Q: What does ωB97M-V//ωB97X-D3(BJ) give for an intermediate of the gas-phase ligand exchange WF6 + AlCl3 → WClF5 + AlCl2F (singlet, with both the old and the new bonds) (remark: not checked against measurements)?
A: The relative enthalpy at 298 K (vs. separated reactants) is -25.7 kJ/mol.